Calculated properties

## bare W(110) surface, reaction MoO2Cl2 → MoO2Cl* + Cl* at a full inhibitor layer of acetic acid (bound by AcOH → C2H3O2* + ½ H2; 7.4 per nm²), 1.48 nm² supercell, gas pressure 10 Pa
transition-state theory on r2SCAN+rVV10 results
remark: not checked against measurements; from a constrained structure, not a true saddle; the adsorbed precursor is ionized, so this holds only at about one per cell; the inhibitors move aside, over an unknown barrier; with estimated vibrations
Arrhenius activation energy Ea with the adsorbed state as initial state, T = 400 °C: 1.62 eV
base-10 logarithm of the Arrhenius A factor for reaction from the adsorbed precursor state in s⁻¹ at 400 °C: 11.6
log10 of the surface reaction rate constant relative to the adsorbed state, k in s⁻¹, T = 400 °C: -0.5
log10 of the forward turnover frequency in s⁻¹ at 400 °C, neglecting the reverse reaction: -7.6

## bare Cu(111) surface, reaction Ru(EtCp)2 → C14H17Ru* + H* (by C-H scission; Ru(EtCp)2 = bis(ethylcyclopentadienyl)ruthenium) at a full inhibitor layer of methanethiol (bound by MeSH → CH3S* + ½ H2; 6.1 per nm²), 1.48 nm² supercell, gas pressure 10 Pa
transition-state theory on rev-vdW-DF2//r2SCAN+rVV10 results
remark: not checked against measurements; an unconfirmed saddle; with estimated vibrations
Arrhenius activation energy Ea with the adsorbed state as initial state, T = 250 °C: 2.00 eV
log10 of the surface reaction rate constant relative to the adsorbed state, k in s⁻¹, T = 250 °C: -5.4
base-10 logarithm of the reactive sticking coefficient, 250 °C: -18.0

## amorphous Al2O3 film surface with an areal OH density of 7.2/nm², reaction [CH3S]* + Mo(CO)6 → [CH3S]Mo(CO)5* + CO at a full inhibitor layer of methanethiol (bound by MeSH + OH* → CH3S* + H2O; 4.5 per nm²), 1.11 nm² supercell, gas pressure 10 Pa
transition-state theory on rev-vdW-DF2//r2SCAN+rVV10 results
remark: not checked against measurements; one patch of a glass that a learned potential made; the slab has a lower form; with estimated vibrations
Arrhenius activation energy Ea with the adsorbed state as initial state, T = 250 °C: 1.28 eV
log10 of the surface reaction rate constant relative to the adsorbed state, k in s⁻¹, T = 250 °C: 0.6
decadic logarithm of the reverse reaction rate constant, k in s⁻¹, at 250 °C: 9.6
base-10 logarithm of the reactive sticking coefficient, 250 °C: -11.7

## a-Si3N4 with an areal density of 4.3 per nm² for NH2 and 4.3 per nm² for NH, reaction [C5H7O2]* + MoO2Cl2 → Cl* + [C5H7O2]MoO2Cl at a full inhibitor layer of acetylacetone (enol) (bound by Hacac + NH2* → C5H7O2* + NH3; 3.4 per nm²), 1.16 nm² supercell, gas pressure 10 Pa
transition-state theory on optB88-vdW//r2SCAN+rVV10 results
remark: not checked against measurements; a higher saddle may lie on the way; its edge-sharing tetrahedra may be unusually reactive; one patch of a glass that a learned potential made; the slab has a lower form; with estimated vibrations
Arrhenius activation energy Ea with the adsorbed state as initial state, T = 400 °C: 3.40 eV
log10 of the surface reaction rate constant relative to the adsorbed state, k in s⁻¹, T = 400 °C: -12.2
decadic logarithm of the reverse reaction rate constant, k in s⁻¹, at 400 °C: -4.8
base-10 logarithm of the reactive sticking coefficient, 400 °C: -23.1

## clean TiN(100), reaction Mo(NMe2)4 → C8H23MoN4* + H* (by C-H scission, on the surface's metal atoms; Mo(NMe2)4 = tetrakis(dimethylamido)molybdenum) at a full inhibitor layer of acetic acid (bound by AcOH → C2H3O2* + ½ H2; 5.6 per nm²), 1.78 nm² supercell, gas pressure 10 Pa
transition-state theory on rev-vdW-DF2//r2SCAN+rVV10 results
remark: not checked against measurements; from a constrained structure, not a true saddle; its electronic state is in doubt; with estimated vibrations
Arrhenius activation energy Ea with the adsorbed state as initial state, T = 250 °C: 3.34 eV
log10 of the surface reaction rate constant relative to the adsorbed state, k in s⁻¹, T = 250 °C: -24.2

## amorphous SiO2 film surface with an areal OH density of 4.1/nm², reaction [CO2]H* + RuO4 → [CO2]ORuO2(OH)* at a full inhibitor layer of HCOOH (bound by HCOOH + OH* → CHO2* + H2O; 4.1 per nm²), less one molecule per cell,, 1.45 nm² supercell, gas pressure 10 Pa
transition-state theory on rev-vdW-DF2//r2SCAN+rVV10 results
remark: not checked against measurements; one patch of a glass that a learned potential made; the reference layer relaxed to a lower form; the slab has a lower form; with estimated vibrations
Arrhenius activation energy Ea with the adsorbed state as initial state, T = 250 °C: 0.66 eV
log10 of the surface reaction rate constant relative to the adsorbed state, k in s⁻¹, T = 250 °C: 5.5
decadic logarithm of the reverse reaction rate constant, k in s⁻¹, at 250 °C: -2.2
base-10 logarithm of the reactive sticking coefficient, 250 °C: -6.3

## bare Mo(110) surface, reaction SiH2(NEt2)2 → SiH(NEt2)2* + H* (SiH2(NEt2)2 = bis(diethylamino)silane) at a full inhibitor layer of (dimethylamino)trimethylsilane (bound by SiMe3(NMe2) → SiC5H14N* + ½ H2; 2.0 per nm²), less one molecule per cell,, 1.54 nm² supercell, gas pressure 10 Pa
transition-state theory on optB88-vdW//r2SCAN+rVV10 results
remark: not checked against measurements; with estimated vibrations
Arrhenius activation energy Ea with the adsorbed state as initial state, T = 250 °C: 0.14 eV
log10 of the surface reaction rate constant relative to the adsorbed state, k in s⁻¹, T = 250 °C: 11.7
decadic logarithm of the reverse reaction rate constant, k in s⁻¹, at 250 °C: 9.4
base-10 logarithm of the reactive sticking coefficient, 250 °C: 0.0

## H-terminated Si(110) (one H per top-layer Si atom), reaction Si-H* + MoO2Cl2 → Si-MoO2Cl* + HCl, 1.25 nm² supercell, gas pressure 10 Pa
transition-state theory on HSE06-D3(BJ)//r2SCAN+rVV10 results
remark: r2SCAN+rVV10 missed its lab check on sticking probabilities; a higher saddle may lie on the way; a spin crossing wasn't calculated; from a constrained structure, not a true saddle; with estimated vibrations
Arrhenius activation energy Ea with the adsorbed state as initial state, T = 250 °C: 0.71 eV
log10 of the surface reaction rate constant relative to the adsorbed state, k in s⁻¹, T = 250 °C: 5.0
base-10 logarithm of the reactive sticking coefficient, 250 °C: -7.5

## bare Ru(0001) surface, reaction Ru(cymene)(chd) → C16H21Ru* + H* (by C-H scission; Ru(cymene)(chd) = (1,3-cyclohexadiene)(p-cymene)ruthenium) at a full inhibitor layer of acetic acid (bound by AcOH → C2H3O2* + ½ H2; 7.6 per nm²), less one molecule per cell,, 1.57 nm² supercell, gas pressure 10 Pa
transition-state theory on optB88-vdW//r2SCAN+rVV10 results
remark: not checked against measurements; with estimated vibrations
Arrhenius activation energy Ea with the adsorbed state as initial state, T = 250 °C: 1.56 eV
log10 of the surface reaction rate constant relative to the adsorbed state, k in s⁻¹, T = 250 °C: -2.8
decadic logarithm of the reverse reaction rate constant, k in s⁻¹, at 250 °C: 10.7
base-10 logarithm of the reactive sticking coefficient, 250 °C: -15.8

## amorphous HfO2 film surface with an areal OH density of 6.7/nm², reaction O-H* + Hf(MeCp)2Me(OMe) → O-Hf(MeCp)2Me* + MeOH (Hf(MeCp)2Me(OMe) = methoxo(methyl)bis(methylcyclopentadienyl)hafnium), 1.19 nm² supercell, gas pressure 10 Pa
transition-state theory on rev-vdW-DF2//r2SCAN+rVV10 results
remark: this method missed its lab check on sticking probabilities; a lower path may exist; one patch of a glass that a learned potential made
Arrhenius activation energy Ea with the adsorbed state as initial state, T = 250 °C: 0.84 eV
log10 of the surface reaction rate constant relative to the adsorbed state, k in s⁻¹, T = 250 °C: 3.3
decadic logarithm of the reverse reaction rate constant, k in s⁻¹, at 250 °C: 10.5
base-10 logarithm of the reactive sticking coefficient, 250 °C: -4.4

## amorphous Ta2O5 film surface with an areal OH density of 4.7/nm², reaction O-[C4H12NSi]* + Ru(EtCp)2 → O-Ru(EtCp)* + [C4H12NSi]EtCp (Ru(EtCp)2 = bis(ethylcyclopentadienyl)ruthenium) at a full inhibitor layer of bis(dimethylamino)dimethylsilane (bound by SiMe2(NMe2)2 + H* → SiC4H12N* + C2H7N; 3.1 per nm²), 1.27 nm² supercell, gas pressure 10 Pa
transition-state theory on rev-vdW-DF2//r2SCAN+rVV10 results
remark: not checked against measurements; from a constrained structure, not a true saddle; one patch of a glass that a learned potential made; the slab has a lower form; with estimated vibrations
Arrhenius activation energy Ea with the adsorbed state as initial state, T = 250 °C: 5.82 eV
log10 of the surface reaction rate constant relative to the adsorbed state, k in s⁻¹, T = 250 °C: -44.0
base-10 logarithm of the reactive sticking coefficient, 250 °C: -58.1

## hydroxylated monoclinic ZrO2(-111) with 4.5 bridging OH nm⁻², reaction O-H* + Hf(NMe2)4 → O-Hf(NMe2)3* + HNMe2 (Hf(NMe2)4 = tetrakis(dimethylamido)hafnium) at a full inhibitor layer of (dimethylamino)trimethylsilane (bound by SiMe3(NMe2) + H* → SiC3H9* + C2H7N; 3.0 per nm²), less one molecule per cell,, 1.33 nm² supercell, gas pressure 10 Pa
transition-state theory on ωB97M-V//r2SCAN+rVV10 results
remark: not checked against measurements; with estimated vibrations
Arrhenius activation energy Ea with the adsorbed state as initial state, T = 250 °C: 0.55 eV
log10 of the surface reaction rate constant relative to the adsorbed state, k in s⁻¹, T = 250 °C: 7.8
decadic logarithm of the reverse reaction rate constant, k in s⁻¹, at 250 °C: 7.8
base-10 logarithm of the reactive sticking coefficient, 250 °C: -5.5

## amorphous MoO3 with 4.1 OH per nm² (a model of molybdenum's native oxide), reaction O-H* + MoCl5 → O-MoCl4* + HCl at a full inhibitor layer of 3-hexyne (bound by hexyne + H* → C6H11*; 2.7 per nm²), 1.46 nm² cell, gas at 10 Pa
transition-state theory on rev-vdW-DF2//r2SCAN+rVV10 results
remark: not checked against measurements; a higher saddle may lie on the way; from a constrained structure, not a true saddle; one patch of a glass that a learned potential made; the products lie above the transition state; with estimated vibrations
Arrhenius activation energy Ea with the adsorbed state as initial state, T = 400 °C: 0.76 eV
log10 of the surface reaction rate constant relative to the adsorbed state, k in s⁻¹, T = 400 °C: 8.5
base-10 logarithm of the reactive sticking coefficient, 400 °C: -5.7